Computed values

formula, case, theory, remark, result
"Ir(111), with a quarter layer of O in fcc hollows (2×2)", "P atom (bonded to 3 Cl, and to Ir of the surface) of intact adsorbed PCl3, coverage 0.98 per nm²", PBEsol ΔSCF on r2SCAN+rVV10 geometries, "not checked against measurements; at best metastable, as a reacted form is lower", "core-level P 2p3/2 binding-energy shift (relative to P bonded to 3 Cl in gaseous PCl3, after adding the adsorbate-free surface's work function) -1.78 eV"
Bi substituting for Ru in amorphous Ru70Ta30, "sample mean, one value per site", RPBE on r2SCAN geometries, not checked against measurements; a learned potential made the glass, substitution energy (against bulk Bi and bulk Ru) 2.00 eV
"initially bare Mo(100), then modified (added F: 2.5 per nm²)", "recoil ejection of F from the surface, kick along the outward normal to the F atom, which has 2 F-Mo bonds to the surface and is outermost, 0.79 nm² cell at 0 K", r2SCAN molecular dynamics, not checked against measurements, outward kinetic energy left to the F once it has escaped (estimated after a recoil of 8.13 eV) 2.45 eV
amorphous Ga-Zn-O with Ga:Zn = 2:1, "Ga atom (bonded to 4 O; to 5 O without the defect; 2.14 Å from the defect) at an O vacancy (charge +2; the missing O was bonded to 2 Ga and 2 Zn; nearest metals Ga at 2.1 Å, Ga at 2.3 Å, Zn at 2.4 Å, Zn at 2.7 Å and Ga at 3.6 Å)", DFT-r2SCAN, such values missed their lab check; a learned potential made the glass, quadrupole coupling C_Q of ⁷¹Ga -13.8 MHz; field-gradient asymmetry η 0.58